First-principles data

formula; system; functional; remark; result
H-terminated Ge(111) (one H per surface Ge atom); etch step (*Ge)3Ge(NH2) + H2O(g) → (*Ge)2Ge(NH2)(OH) + *GeH (H2O breaking the Ge-Ge back bond), 1.25 nm² surface cell; HSE06-D3(BJ)//r²SCAN+rVV10; not checked against measurements; "adsorption energy E_ads before reaction (negative = exothermic) -0.34 eV; energy of the product state with respect to the non-interacting reactants 0.90 eV"
H-covered GaN(000-1); reaction CH3(g) + H* → CH4(g) (abstraction by a radical) at a surface N atom, H on three top atoms in four, 1.05 nm² cell; RPBE//r²SCAN+rVV10; not checked against measurements; "E_ads before reaction (negative = bound) 0.00 eV; energy change on going from the separated reactants to the separated products -0.11 eV; reaction energy ΔE, separated reactants → adsorbed products (before desorption) -0.03 eV; E_des of the gaseous product -0.08 eV"